When Ti2AlC in P63/mmc is calculated with r²SCAN+rVV10 on rescaled r²SCAN geometries, the formation energy is -0.82 eV/atom.

When the band of the Hf-Cl stretch of Cl bonded to Hf (2 modes per cell) at the reacting site after the step O-HfCl3* + H2S → O-HfCl2(SH)* + HCl (earlier: HfCl4 binds at O-H and loses Cl as HCl) on low-cristobalite SiO2(101) (single-silanol coverage: 4.9 nm⁻²) (supercell cross-section 1.6 nm²) is calculated with GGA-PBEsol (remark: not checked against measurements; the product may have lower forms; less sure, as it couples to atoms that were held; rough, from few k-points), the infrared intensity (per cell, summed over both in-plane directions) is 150 km/mol.

When the Ta interstitial (Ta(i)) in 4H-silicon carbide (total magnetization (μB): 1 for q = +2, 0 for q = +1) is calculated with HSE (remark: such values missed their lab check), the emission width at 0 K (electron capture at charge +2) is 0.32 eV and the emission width at 0 K (hole capture at charge +1) is 0.32 eV.

When the elementary step CH2C(O)O* + * → CHC(O)O* + H* on Ir(211) is calculated with harmonic transition-state theory on optB88-vdW//rev-vdW-DF2 (remark: the same calculation in rev-vdW-DF2 missed its lab check on barriers), the log10 of the forward rate constant in s⁻¹ (200 °C) is 7.0, the log10 of the forward rate constant in s⁻¹ (300 °C) is 8.2, the log10 of the forward rate constant in s⁻¹ (400 °C) is 9.1 and the log10 of the backward rate constant in s⁻¹ (300 °C, per site at unit coverages) is 6.8.

We ran RPBE//rev-vdW-DF2 on HF on N-precovered Rh(111) (6.0 N/nm²) (cell cross-section 1.01 nm^2) (remark: the same calculation in rev-vdW-DF2 missed its lab check on clean surfaces; the layer rearranges into a lower form than its reference) and found that its adsorption energy (negative if bound) is 0.02 eV and its change in adsorption energy from the clean surface (positive if weaker) is 0.07 eV.

We ran RPBE//r²SCAN+rVV10 on the reaction Si2H6(g) → SiH3* + SiH3* (dissociative adsorption) at the two atoms of one dimer (bare Si and bare Si) on otherwise H-covered Si0.5Ge0.5(001)-2×1 (2.46 nm² cell) (remark: r2SCAN+rVV10 missed its lab check on barriers; one random arrangement of the alloy) and found that its activation barrier (from the adsorbed state) is 0.52 eV, its transition-state energy (relative to the separated reactants) is 0.83 eV, its reverse barrier is 2.66 eV and its overall barrier (largest rise from any state to a later one) is 0.83 eV.

When a surface N atom (bonded to 2 Al, and to S of the adsorbate; 0.4 Å above the adsorbate-free surface's top heavy atom) beside reacted SF6 (split into F3S (on N) and 3 × F (on Al)) on clean (10-10)-oriented AlN surface (surface coverage 1.08 nm⁻²) is calculated with r²SCAN on r²SCAN+rVV10 geometries (remark: other products may be lower), the Bader charge of N (ground state) is -1.77 e.

We ran PBE0-D3(BJ)//ωB97X-D3(BJ) on gaseous AsOI (name: iodooxoarsenic) (remark: not checked against measurements) and found that its vertical ionization energy is 9.88 eV, its adiabatic ionization energy is 9.55 eV and its adiabatic electron affinity is 2.03 eV.

We ran r²SCAN+rVV10 on the removal of one surface atom as H2O(g) on structurally rearranged fluorine-bearing amorphous Al2O3 that has adsorbed 3.6 HF molecules per square nanometer (1.11 nm^2 surface supercell) (remark: not checked against measurements; a rebuilt layer, which a real surface needn't reach; an upper bound; one patch of a glass that a learned potential made) and found that its removal energy (at the easiest site found, with any ligands taken from the surface) is 1.80 eV.

We ran HSE on an interstitial H atom near the interface of a SiO2 layer on Si(110) (7.7 Å deep in the Si from interface 1, bonds to 2 Si at charge +1 vs. 1 Si at charge -1) (remark: one site in one model; this method missed its lab check; includes rebonding) and found that its mass-weighted displacement ΔQ between the charge states (+1/-1) is 4.8 amu^½ Å.

We ran PBEsol + Landauer transport on the hcp Re(0001)/fcc Cu(111) interface (from bottom to top, interface supercell of 13:16 surface cells, strain no more than 0.8%, close-packed rows 14° off those of the crystal before) (remark: the same calculation in r2SCAN missed its lab check; an idealized interface) and found that its specific resistance is 1.38 fΩ m², its mean electron reflection probability (incident from the lower Re) is 69.2 %, its mean electron reflection probability (incident from the upper Cu) is 58.3 % and its Landauer conductance per area is 0.4635 ×10¹⁵ S/m².

When the reaction RuCp2 → C10H9Ru* + H* (by C-H scission, on the surface's metal atoms; RuCp2 = bis(cyclopentadienyl)ruthenium) at a full inhibitor layer of butylphosphonic acid (bound by BuPO3H2 → PC4H10O3* + ½ H2; 5.6 per nm²) on clean TiN (100) facet (10 Pa gas pressure, 1.78 nm² cell) is calculated with transition-state theory on r²SCAN+rVV10 (remark: not checked against measurements; a surface atom is drawn up, over an unknown barrier; from a constrained structure, not a true saddle; its electronic state is in doubt; with estimated vibrations), the log10 of the prefactor of the reaction from the adsorbed state in s⁻¹ (250 °C) is 12.8 and the log10 of the rate constant of the reaction from the adsorbed state in s⁻¹ (250 °C) is -91.7.

We ran PBE0-D3(BJ) on gaseous [Lu(NMe2)3]2 and found that its dipole moment is 0.61 D, its HOMO energy is -5.47 eV, its theoretical HOMO-LUMO gap is 4.73 eV, its zero-point energy is 1274.3 kJ/mol, its standard entropy at 298 K is 876 J/(mol K) and its harmonic wavenumber of the strongest infrared band is 2941 cm-1.

We ran r²SCAN+rVV10 on a neutral Ga atom on Si's site in clean Si(111)-(2×2) with adatoms (periodic surface cell, 1.54 nm²) (remark: the reference has a trapped carrier, so it depends on that one's depth) and found that its mean length of the Ga atom's bonds to the host (in an adatom's place) is 2.55 Å, its mean length of the Ga atom's bonds to the host (in the top atomic layer (a site that bears an adatom)) is 2.48 Å, its mean length of the Ga atom's bonds to the host (in the top atomic layer (a threefold site)) is 2.34 Å, its mean length of the Ga atom's bonds to the host (in the second atomic layer) is 2.41 Å, its mean length of the Ga atom's bonds to the host (in the third atomic layer) is 2.36 Å and its mean length of the Ga atom's bonds to the host (in the sixth atomic layer) is 2.38 Å.

We ran r²SCAN+rVV10 on w-AlN:Sc with Sc at 25% of cation sites, filling adjacent (0001) cation layers successively (fully relaxed Al36Sc12N48 supercell, single-domain) and found that its piezoelectric constant e33 is 1.40 C/m², its piezoelectric constant e31 is -0.48 C/m², its piezoelectric constant e15 is -0.44 C/m² and its piezoelectric constant e31,f of a clamped film is -1.02 C/m².

When the second transition state in the aqueous cleavage of the Ga-As bond of Ga(OH)2(H2O)-AsH2 (a cluster model of GaAs) by OH⁻ (1 further explicit water, etchant at 1 mol/L, hydrolysis; at this point: H transfer) is calculated with ωB97M-V/SMD//B3LYP-D4, the intrinsic atomic orbital charge on the central Ga is 1.36 e and the intrinsic atomic orbital charge on the leaving As is -0.46 e.